Calculated properties

Within HISS, the (010) face of iron bismuth fluoride (FeBi2F8) (C2/m) (3.7 Å thick layer) is found to have a net moment of 0.36 μB per atom. Within HSE, a (10-10) film of MgLaCu2 (about 8 Å thick, with Co for the outermost Cu) is found to have a net moment of 0.35 μB per atom. The (100) surface of WRhNi6 (I4/mmm) (3.6 Å film) was studied in HSE, where its net moment equals 0.59 μB per atom. Within MS-PBEl, cubic perovskite praseodymium orthoaluminate is found to have a net moment of 0.40 μB per atom. A (110) film of Y4RuCu3 (about 7 Å thick, with Mn for the outermost Cu) was studied in r²SCAN, where its net moment equals 0.99 μB per atom. Within r2SCAN+rVV10, intermetallic Co3Zn (P-6m2) is found to have a net moment of 1.30 μB per atom. intermetallic Mn2FePdNi2 (P4mm) was studied in r2SCAN+rVV10, where its net moment equals 2.15 μB per atom. Within SOGGA, intermetallic PrCu2Sn2 (P4/nmm) is found to have a net moment of 0.44 μB per atom. The (100) surface of LiGdO2 (Pnma) (11.3 Å film) was studied in GGA-PBEsol, where its net moment equals 1.75 μB per atom. intermetallic Ti3Pd4In2(10-10) (P-3m1) (15.4 Å thick layer) was studied in GGA-PBEsol, where its net moment equals 0.09 μB per atom. Within PBEsol+SOC, ErCuPb (P63mc) is found to have a net moment of 0.82 μB per atom. Within HSE, intermetallic Hf5Fe4Al (P4/mmm) is found to have a net moment of 0.14 μB per atom. intermetallic FeCo4Ni3(11-20) (R3m) (4.9 Å thick layer) was studied in r²SCAN, where its net moment equals 1.65 μB per atom. Within HSE, intermetallic Co2Pt6Cu5Ni3 (C2) is found to have a net moment of 0.55 μB per atom. The (110) surface of PdNi4 (I4/m) (8.0 Å film) was studied in HSE (remark: doubtful: the run may have ended in a false, metastable or unconverged electronic or spin state), where its net moment equals 0.81 μB per atom. intermetallic Rh5Ni4(101) (I4/mmm) (13.2 Å thick layer) was studied in GGA-PBEsol, where its net moment equals 0.34 μB per atom. Within HSE, a film with its surfaces parallel to the (0001) planes of intermetallic EuHg3 (approximately 8 Å thick, with La on the outermost Eu sites) is found to have a net moment of 0.60 μB per atom. Within HISS, the (11-20) surface of IrCo2 (P-6m2) (6.5 Å film) (remark: not the ground state; doubtful: the run may have ended in a false, metastable or unconverged electronic or spin state) is found to have a net moment of 1.56 μB per atom. PtCoNiCuRu4 (I4mm) was studied in GGA-PBEsol, where its net moment equals 0.20 μB per atom. Within HSE, a film with its surfaces parallel to the (010) planes of intermetallic CoPt3Ni3 (thickness: approx. 7 Å, indexing: ordered cell, substitution: Ru for outermost Pt) is found to have a net moment of 1.03 μB per atom. Within r2SCAN+rVV10, intermetallic Rh5Co(10-10) (P-3m1) (4.6 Å thick layer) is found to have a net moment of 1.23 μB per atom. M-fergusonite samarium orthoniobate(010) (5.5 Å thick layer) was studied in r²SCAN, where its net moment equals 0.83 μB per atom. intermetallic LaScNi4 (P6/mmm) was studied in r²SCAN, where its net moment equals 0.18 μB per atom. Within r²SCAN, the (10-10) face of manganese nickel selenide (MnNiSe2) (P-3m1) (9.4 Å thick layer) is found to have a net moment of 1.60 μB per atom. Within HSE, the (001) surface of MnPd10 (C2/m) (11.8 Å film) is found to have a net moment of 0.76 μB per atom. The (111) face of cobalt metal (Co) (Fm-3m) (8.0 Å thick layer) was studied in PBEsol+SOC, where its net moment equals 1.67 μB per atom. Within HSE06+D3(BJ), lead manganese bromide (PbMn2Br6) (C2/m) is found to have a net moment of 1.11 μB per atom. The (10-10) surface of Ta2Fe3Ga (P63/mmc) (12.5 Å film) was studied in r2SCAN+rVV10, where its net moment equals 1.02 μB per atom. Within GGA-PBEsol, AlB2-type chromium diboride(10-11) (3.9 Å thick layer) is found to have a net moment of 0.24 μB per atom. indium titanium tin oxide (In3Ti2SnO6) (C2/m) was studied in HSE (remark: doubtful: the cell isn't fully relaxed), where its net moment equals 0.24 μB per atom. intermetallic U2Pd2Sn(100) (P4/mbm) (7.4 Å thick layer) was studied in r²SCAN, where its net moment equals 1.18 μB per atom. namansilite (NaMnSi2O6) was studied in GGA-PBEsol, where its net moment equals 0.40 μB per atom.